First-principles data

compound & system & theory & remark & result \\
\hline
amorphous Al2O3 & reaction Al-O + H2S → Al-SH + H-O of one molecule with one Al-O bond, at one 1.75 Å bond picked as typical, with the attacked Al bonded to 4 O, and the leaving O to 3 Al at angles of 123° and 132° to the bond & PBE0-D3(BJ) on r²SCAN+rVV10 geometries & barely checked against measurements; a learned potential made the glass; other bonds change too; probably about 0.2 eV too low, to judge by coupled cluster on molecules; the search is unsure in glasses with a metal; the attacked bond doesn't fully break & transition-state energy (relative to the free gas and the empty glass) 3.82 eV \\
adsorbed C₆H₆ on Mo(321) & - & rev-vdW-DF2 & - & zero-point energy change on adsorption -0.11 eV; net Bader charge on the adsorbate -1.07 e; work function change on adsorption (one adsorbate per 1.11 nm²) -0.51 eV; highest harmonic wavenumber of the adsorbate 3071 cm-1 \\
bare W(110) & bis(cyclopentadienyl)dimethylhafnium adsorbed on a full inhibitor layer of acetylacetone (enol) (bound by Hacac → C5H7O2* + ½ H2; 2.7 per nm²), less one molecule per cell,, 1.48 nm² cell, gas at 10 Pa & transition-state theory on r²SCAN+rVV10 & not checked against measurements; with estimated vibrations & log10 of the equilibrium fractional coverage by the intact molecule, ignoring reactions (250 °C) 0.0 \\
Cu2O(100) with 5.6 bridging OH per nm² (a model of copper's native oxide) & reaction O-H* + Hf(NMe2)4 → O-Hf(NMe2)3* + HNMe2 (Hf(NMe2)4 = tetrakis(dimethylamido)hafnium) at a full inhibitor layer of acetylacetone (enol) (bound by Hacac + OH* → C5H7O2* + H2O; 2.8 per nm²), 1.43 nm² cell, gas at 10 Pa & transition-state theory on rev-vdW-DF2//r²SCAN+rVV10 & not checked against measurements; with estimated vibrations & log10 of the net rate per site in s⁻¹, ignoring competing reactions (150 °C) -30.2; log10 of the net rate per site in s⁻¹, ignoring competing reactions (250 °C) -25.5; log10 of the net rate per site in s⁻¹, ignoring competing reactions (350 °C) -22.2 \\